DFT results

Within r2SCAN+rVV10, Cl-covered W(110) at a coverage of 1.2 Cl atoms/nm², starting from the clean surface (0.85 nm² cell) (remark: from a provisional projection) is found to have an initial-state average ICOHP of the back bonds to W left unbroken, for surface W that gains 1 added Cl neighbors of -2.60 eV and a final-state average ICOHP of the unbroken back bonds to W of surface W atoms having 1 added Cl neighbors of -2.44 eV.